Calculated properties

Compound  Theory  h_Cu above the clean-surface top atomic plane [Å]  Distance of Cu from the ideal lattice position [Å]  r(Cu–nearest Al) [Å]  r(Cu–nearest Sc) [Å]  QTAIM charge of Cu [e]  Maximum displacement of the host atoms [Å]
substitutional Cu at the Al site 4.9 Å below the Al/Sc-terminated Al3Sc(111) surface  rev-vdW-DF2  -4.95  0.04  2.81  2.91  -0.90  0.09